Simulation summary

Compound, Space group, System, Functional, Result
Bi2O2(SO4), "C2/c, No. 15", "(110) facet, Bi termination above Bi and 5 O", DFT-r2SCAN, direction-averaged surface stress (tensile positive) 0.2 N/m
DyRu2SiC, Cmcm, "(100) surface, ending in DyRu2SiC over DyRu2SiC", DFT-r2SCAN, electron work function 4.1 eV
Sr2Zr7O16, R-3, interstitial Zr, DD-RSH-CAM, (+4/+3) defect level above the top of the valence band 4.33 eV; (+4/+3) defect level below the bottom of the conduction band 2.49 eV; (+3/+2) defect level above the top of the valence band 4.49 eV; (+3/+2) defect level below the bottom of the conduction band 2.33 eV; (+2/+1) defect level above the top of the valence band 5.11 eV; (+2/+1) defect level below the bottom of the conduction band 1.71 eV
sinoite (disilicon dinitride oxide), -, N_O-V_O associate, PBE0, (+2/+1) defect level above the top of the valence band 1.23 eV; (+1/0) defect level above the top of the valence band 2.27 eV; (0/−1) defect level above the top of the valence band 2.49 eV; (−1/−2) defect level above the top of the valence band 6.64 eV